Simulation summary

- WHfMoReSe8 (Pmm2): PBE+D3(BJ) density 8.646 g/cm^3, average nearest-neighbor distance 2.545 Å, lattice parameter a 3.371 Å, length of lattice vector b 12.46 Å, c-axis lattice parameter 5.838 Å, avg. distance from Mo to its 6 NNs 2.550 Å
- monoclinic cobalt diantimonide(001) slab, 5.8 Å thick film: LDA density of electronic states g(E) within roughly 0.2 eV on either side of the Fermi level 0.693 states/eV per atom
- YSc4N5 (No. 166), neutral nitrogen vacancy defect (site 3 of 3), relative to the pure elements, supercell of 30 atoms: PBEsol E_form 3.22 eV
- AlIn3P2O10 (No. 1): revPBE+D3(BJ) (remark: doubtful: it includes the strain energy of another functional's geometry) alloy formation enthalpy from the P-1 parent compounds In2PO5 and Al2PO5 27.85 meV per atom